Simulation summary

At the BEEF-vdW level, Fe₂CoSn (F4̄3m) shows a single-crystal elastic constant C12 of 129.8 GPa, a single-crystal elastic constant C44 of 98.21 GPa, a largest local magnetic moment (spin contribution) of 2.740 μB, a Poisson's ratio νH in the Hill approximation of 0.324, a longitudinal sound speed in the polycrystalline material of 5.064 km s⁻¹ and a polycrystalline shear wave velocity of 2.587 km s⁻¹.